Crystal, Case, Functional, Remark, Quadrupole coupling C_Q of ¹⁷O [MHz], Field-gradient asymmetry η
a-InGaZnO4 obtained at a quenching rate of 3 K ps⁻¹, "O atom (bonded to 1 In and 3 Zn; 3.51 Å from the defect) at an O vacancy holding one H (charge -1; as H on metal; the missing O was bonded to 1 Ga and 3 Zn; nearest metals Zn at 2.0 Å, Ga at 2.0 Å, In at 2.1 Å, Zn at 2.8 Å and Ga at 2.9 Å)", DFT (r2SCAN), "such values missed their lab check; a learned potential made the glass; metals trap two of the electrons, and in HSE06 such forms are almost never as stable as charge +1", 3.99, 0.57